First-principles data

| crystal | symmetry | case | method | result |
|---|---|---|---|---|
| W2Co3PtNi2 | Pmm2, No. 25 | +0.75% uniaxial strain along [001] | N12 | density of states within about 0.2 eV of the Fermi level 0.803 states/eV per atom; energy relative to the unstrained cell 0.391 meV/atom; uniaxial stress, positive in tension 1.635 GPa |
| Ga3AlN2Sb2 | Pm | - | DFT (r2SCAN) | density of states within about 0.2 eV of the Fermi level 0.152 states/eV per atom |